DFT results

Q: What does RPBE + transition-state theory with r2SCAN vibrations give for V_Si on the Si/Zr-terminated (111) surface of CrB-type ZrSi (without reconstruction, thermodynamically most stable termination) (remark: the same calculation in r2SCAN missed its lab check on pure metals' adatoms)?
A: The log10 of the [1-10]-direction defect diffusion coefficient in cm²/s at 300 °C is -26.4, the lg(δD) for surface mass transport parallel to [1-10], δD in cm³/s, T = 100 °C, stoichiometric crystal is -75.5, the lg(δD) for surface mass transport parallel to [1-10], δD in cm³/s, T = 300 °C, stoichiometric crystal is -52.2 and the lg(δD) for surface mass transport parallel to [1-10], δD in cm³/s, T = 400 °C, stoichiometric crystal is -45.7.

Q: What does PBEsol + transition-state theory with r2SCAN vibrations give for a vacant Al site on the (001) surface of tetragonal D0_22 Al3Hf with Al termination (most stable of the surface-atom displacements tried in the original surface cell) (remark: the same calculation in r2SCAN missed its lab check on pure metals' adatoms)?
A: The log10 of the single-defect diffusivity in cm² s⁻¹ at 300 °C is -6.0, the log₁₀ δD (surface mass transport, cm³/s, 100 °C, stoichiometric) is -20.4, the log₁₀ δD (surface mass transport, cm³/s, 300 °C, stoichiometric) is -16.9 and the log₁₀ δD (surface mass transport, cm³/s, 400 °C, stoichiometric) is -15.9.

Task: estimate the r2SCAN + transition-state theory with r2SCAN vibrations result for V_Al at the fcc Al(111) surface (unreconstructed surface) (remark: this method missed its lab check on pure metals' adatoms).
Answer: log10 of the single-defect diffusivity in cm² s⁻¹ at 300 °C -7.2, log10 of the mass-transport surface diffusion coefficient multiplied by layer thickness (δD, cm³/s) at 100 °C -26.1, log10 of the mass-transport surface diffusion coefficient multiplied by layer thickness (δD, cm³/s) at 300 °C -20.3 and log10 of the mass-transport surface diffusion coefficient multiplied by layer thickness (δD, cm³/s) at 400 °C -18.6

Task: estimate the PBEsol + transition-state theory with r2SCAN vibrations result for V_Hf-V_Si divacancy in Hf1 Si1 (Pnma) (remark: the same calculation in r2SCAN missed its lab check on diffusion in compounds; a lower path may exist).
Answer: lg D of the migrating defect in the [001] direction (c axis), D in cm² s⁻¹, 300 °C -19.5

Task: estimate the RPBE + transition-state theory with r2SCAN vibrations result for a native copper interstitial (Cu_i) in Al3 Cu2 (P-3m1) (remark: the same calculation in r2SCAN missed its lab check on diffusion in compounds).
Answer: log₁₀(Dd / cm² s⁻¹) of the defect itself at 300 °C, perpendicular to the c axis -9.8

Task: estimate the PBEsol + transition-state theory with r2SCAN vibrations result for a native cobalt interstitial (Co_i) in Co1 Si2 (Fm-3m) (remark: the same calculation in r2SCAN missed its lab check on diffusion in compounds; the vibrations may not be converged with the k-points).
Answer: base-10 logarithm of the defect diffusivity in cm²/s at 300 °C -24.1

Q: What does PBEsol + transition-state theory with r2SCAN vibrations give for Ca on Si's site paired with one Si vacancy in CaSi (Cmcm) (remark: the same calculation in r2SCAN missed its lab check on diffusion in compounds; a lower path may exist)?
A: The log10 Dd ∥ a (defect diffusivity in cm²/s, T = 300 °C) is -24.9.

Task: estimate the RPBE + transition-state theory with r2SCAN vibrations result for the Ca adatom on Al-terminated I4/mmm Al4Ca(112) (ideal cut, lowest-energy termination) (remark: the same calculation in r2SCAN missed its lab check on pure metals' adatoms).
Answer: log10 of the [-110]-direction defect diffusion coefficient in cm²/s at 300 °C -7.5, lg(δD) for surface mass transport parallel to [-110], δD in cm³/s, T = 100 °C, stoichiometric crystal -30.5, lg(δD) for surface mass transport parallel to [-110], δD in cm³/s, T = 300 °C, stoichiometric crystal -22.7 and lg(δD) for surface mass transport parallel to [-110], δD in cm³/s, T = 400 °C, stoichiometric crystal -20.5

Task: estimate the PBEsol + transition-state theory with r2SCAN vibrations result for V_Al-V_Re divacancy in Al6 Re1 (Cmcm) (remark: the same calculation in r2SCAN missed its lab check on diffusion in compounds; a lower path may exist; may depend on the cell's size).
Answer: log10 Dd ∥ a (defect diffusivity in cm²/s, T = 300 °C) -31.4

Task: estimate the RPBE + transition-state theory with r2SCAN vibrations result for an isolated Pt adatom on I4/mmm-phase Pt2Si(001) with Si surface termination (without reconstruction, thermodynamically most stable termination) (remark: the same calculation in r2SCAN missed its lab check on pure metals' adatoms; this ideal face wouldn't be stable in equilibrium).
Answer: log10 of the single-defect diffusivity in cm² s⁻¹ at 300 °C -6.1, log₁₀ δD (surface mass transport, cm³/s, 100 °C, stoichiometric) -20.8, log₁₀ δD (surface mass transport, cm³/s, 300 °C, stoichiometric) -17.0 and log₁₀ δD (surface mass transport, cm³/s, 400 °C, stoichiometric) -15.9

Task: estimate the RPBE + transition-state theory with r2SCAN vibrations result for Si_Rh–V_Rh defect complex in Rh1 Si1 (Pnma) (remark: the same calculation in r2SCAN missed its lab check on diffusion in compounds; a lower path may exist).
Answer: lg D of the migrating defect in the [010] direction (b axis), D in cm² s⁻¹, 300 °C -21.7

Task: estimate the RPBE + transition-state theory with r2SCAN vibrations result for Hf_Si–V_Si defect complex in Hf2 Si1 (I4/mcm) (remark: the same calculation in r2SCAN missed its lab check on diffusion in compounds).
Answer: lg D of the migrating defect in the [001] direction (c axis), D in cm² s⁻¹, 300 °C -20.9

Q: What does RPBE + transition-state theory with r2SCAN vibrations give for Al_Zr–V_Zr defect complex in Al3 Zr1 (I4/mmm) (D0₂₃ structure) (remark: the same calculation in r2SCAN missed its lab check on diffusion in compounds; a lower path may exist; an unusually large prefactor, for which the harmonic approximation is untested)?
A: The lg D of the migrating defect in the [001] direction (c axis), D in cm² s⁻¹, 300 °C is -38.9.

Q: What does PBEsol + transition-state theory with r2SCAN vibrations give for Si vacancy in Ru2Si (Pnma) (remark: the same calculation in r2SCAN missed its lab check on diffusion in compounds; its lowest form is Ru vacancy plus Ru on Si's site)?
A: The lg D of the migrating defect in the [001] direction (c axis), D in cm² s⁻¹, 300 °C is -24.0.

Task: estimate the r2SCAN + transition-state theory with r2SCAN vibrations result for Zr_Al–V_Al defect complex in Al1 Zr1 (Cmcm) (remark: this method missed its lab check on diffusion in compounds; uses lower magnetic states in which it wasn't relaxed).
Answer: log10 Dd ∥ a (defect diffusivity in cm²/s, T = 300 °C) -18.0

Task: estimate the RPBE + transition-state theory with r2SCAN vibrations result for a missing vanadium atom (Va_V) in Al3 V1 (I4/mmm) (Strukturbericht D0_22) (remark: the same calculation in r2SCAN missed its lab check on diffusion in compounds; uses lower magnetic states in which it wasn't relaxed).
Answer: log₁₀(Dd / cm² s⁻¹) of the defect itself at 300 °C, perpendicular to the c axis -30.2

Task: estimate the PBEsol + transition-state theory with r2SCAN vibrations result for a missing tantalum atom (v_Ta) in Si1 Ta2 (I4/mcm) (remark: the same calculation in r2SCAN missed its lab check on diffusion in compounds).
Answer: lg D of the migrating defect in the [001] direction (c axis), D in cm² s⁻¹, 300 °C -28.2

Q: What does RPBE + transition-state theory with r2SCAN vibrations give for the Al adatom on Al-terminated CsCl-type NiAl(111) (ideal cut, lowest-energy termination) (remark: the same calculation in r2SCAN missed its lab check on pure metals' adatoms; this ideal face wouldn't be stable in equilibrium)?
A: The log10 of the single-defect diffusivity in cm² s⁻¹ at 300 °C is -7.4, the log₁₀ δD (surface mass transport, cm³/s, 100 °C, stoichiometric) is -23.4, the log₁₀ δD (surface mass transport, cm³/s, 300 °C, stoichiometric) is -18.4 and the log₁₀ δD (surface mass transport, cm³/s, 400 °C, stoichiometric) is -17.0.

Q: What does RPBE + transition-state theory with r2SCAN vibrations give for V vacancy in VSi2 (P6222) (remark: the same calculation in r2SCAN missed its lab check on diffusion in compounds; a lower path may exist; uses lower magnetic states in which it wasn't relaxed)?
A: The lg D of the migrating defect in the [001] direction (c axis), D in cm² s⁻¹, 300 °C is -39.7.

Task: estimate the r2SCAN + transition-state theory with r2SCAN vibrations result for a missing silicon atom (v_Si) in Ir1 Si1 (Pnma) (remark: this method missed its lab check on diffusion in compounds; the perfect crystal would probably distort at 0 K; a lower path may exist; the crystal distorts easily, so it may depend on the cell; an unusually small prefactor, for which the harmonic approximation is untested).
Answer: log10 Dd ∥ a (defect diffusivity in cm²/s, T = 300 °C) -16.6

Q: What does RPBE + transition-state theory with r2SCAN vibrations give for the Si adatom on HfSi2(021) (C49 phase, Si-terminated) (unreconstructed surface) (remark: the same calculation in r2SCAN missed its lab check on pure metals' adatoms; another, rearranged cut of this plane is lower; this ideal face wouldn't be stable in equilibrium)?
A: The log10 of the [100]-direction defect diffusion coefficient in cm²/s at 300 °C is -4.8.

Task: estimate the r2SCAN + transition-state theory with r2SCAN vibrations result for V_Lu-V_Si divacancy in Lu1 Si1 (Cmcm) (remark: this method missed its lab check on diffusion in compounds).
Answer: lg D of the migrating defect in the [001] direction (c axis), D in cm² s⁻¹, 300 °C -13.6

Q: What does RPBE + transition-state theory with r2SCAN vibrations give for the aluminum adatom on the calcium-terminated (100) face of C15-type Al2Ca (without reconstruction, thermodynamically most stable termination) (remark: the same calculation in r2SCAN missed its lab check on pure metals' adatoms; this ideal face wouldn't be stable in equilibrium)?
A: The log10 of the single-defect diffusivity D in cm²/s at T = 300 °C along the slower of two orthogonal in-plane directions is -7.9, the log10 of the smaller surface mass-transport diffusivity δD (cm³/s) of two orthogonal in-plane directions, at 100 °C for a crystal of stoichiometric composition is -23.7, the log10 of the smaller surface mass-transport diffusivity δD (cm³/s) of two orthogonal in-plane directions, at 300 °C for a crystal of stoichiometric composition is -18.8 and the log10 of the smaller surface mass-transport diffusivity δD (cm³/s) of two orthogonal in-plane directions, at 400 °C for a crystal of stoichiometric composition is -17.4.

Q: What does r2SCAN + transition-state theory with r2SCAN vibrations give for a missing nickel atom (v_Ni) in Al3 Ni1 (Pnma) (remark: this method missed its lab check on diffusion in compounds; a lower path may exist)?
A: The log10 Dd ∥ a (defect diffusivity in cm²/s, T = 300 °C) is -23.7.

Q: What does r2SCAN + transition-state theory with r2SCAN vibrations give for V_Al-V_Mo divacancy in Al8 Mo3 (C2/m) (unit cell angle β = 101°) (remark: this method missed its lab check on diffusion in compounds; a lower path may exist; uses lower magnetic states in which it wasn't relaxed; the path runs obliquely to this direction)?
A: The log10 Dd ∥ a (defect diffusivity in cm²/s, T = 300 °C) is -34.2.

Q: What does r2SCAN + transition-state theory with r2SCAN vibrations give for the Si adatom on the CaSi2(0001) surface terminated by Si atoms (bulk space group R-3m) (without reconstruction, thermodynamically most stable termination) (remark: this method missed its lab check on pure metals' adatoms; this ideal face wouldn't be stable in equilibrium)?
A: The log10 of the single-defect diffusivity in cm² s⁻¹ at 300 °C is -10.5, the log₁₀ δD (surface mass transport, cm³/s, 100 °C, stoichiometric) is -25.6, the log₁₀ δD (surface mass transport, cm³/s, 300 °C, stoichiometric) is -20.2 and the log₁₀ δD (surface mass transport, cm³/s, 400 °C, stoichiometric) is -18.7.

Task: estimate the PBEsol + transition-state theory with r2SCAN vibrations result for the Al vacancy on Al-terminated L12 Al3Sc(110) (without reconstruction, thermodynamically most stable termination) (remark: the same calculation in r2SCAN missed its lab check on pure metals' adatoms).
Answer: log10 of the [001]-direction defect diffusion coefficient in cm²/s at 300 °C -9.2, lg(δD) for surface mass transport parallel to [001], δD in cm³/s, T = 100 °C, stoichiometric crystal -26.9, lg(δD) for surface mass transport parallel to [001], δD in cm³/s, T = 300 °C, stoichiometric crystal -20.8 and lg(δD) for surface mass transport parallel to [001], δD in cm³/s, T = 400 °C, stoichiometric crystal -19.1

Task: estimate the RPBE + transition-state theory with r2SCAN vibrations result for the Al adatom on Al/Ta-terminated D022 Al3Ta(112) (ideal cut) (remark: the same calculation in r2SCAN missed its lab check on pure metals' adatoms; uses lower magnetic states in which it wasn't relaxed).
Answer: log10 of the [11-1]-direction defect diffusion coefficient in cm²/s at 300 °C -3.8, lg(δD) for surface mass transport parallel to [11-1], δD in cm³/s, T = 100 °C, stoichiometric crystal -20.1, lg(δD) for surface mass transport parallel to [11-1], δD in cm³/s, T = 300 °C, stoichiometric crystal -16.5 and lg(δD) for surface mass transport parallel to [11-1], δD in cm³/s, T = 400 °C, stoichiometric crystal -15.5

Q: What does r2SCAN + transition-state theory with r2SCAN vibrations give for Ti_Al–V_Al defect complex in Al3 Ti1 (I4/mmm) (Strukturbericht D0_22) (remark: this method missed its lab check on diffusion in compounds; its lowest form is Ti vacancy plus 2 × Ti on Al's site; uses lower magnetic states in which it wasn't relaxed)?
A: The log₁₀(Dd / cm² s⁻¹) of the defect itself at 300 °C, perpendicular to the c axis is -15.7.

Q: What does PBEsol + transition-state theory with r2SCAN vibrations give for La-Si divacancy in LaSi2 (I41/amd) (remark: the same calculation in r2SCAN missed its lab check on diffusion in compounds; a lower path may exist)?
A: The lg D of the migrating defect in the [001] direction (c axis), D in cm² s⁻¹, 300 °C is -18.7.

Task: estimate the RPBE + transition-state theory with r2SCAN vibrations result for the Si adatom on the mixed Ru/Si-terminated RuSi(110) surface (CsCl structure) (unreconstructed surface) (remark: the same calculation in r2SCAN missed its lab check on pure metals' adatoms).
Answer: log10 of the [001]-direction defect diffusion coefficient in cm²/s at 300 °C -6.3, lg(δD) for surface mass transport parallel to [001], δD in cm³/s, T = 100 °C, stoichiometric crystal -18.8, lg(δD) for surface mass transport parallel to [001], δD in cm³/s, T = 300 °C, stoichiometric crystal -16.0 and lg(δD) for surface mass transport parallel to [001], δD in cm³/s, T = 400 °C, stoichiometric crystal -15.2

Task: estimate the RPBE + transition-state theory with r2SCAN vibrations result for a missing aluminum atom (v_Al) in Al3 Pd2 (P-3m1) (remark: the same calculation in r2SCAN missed its lab check on diffusion in compounds).
Answer: lg D of the migrating defect in the [001] direction (c axis), D in cm² s⁻¹, 300 °C -9.7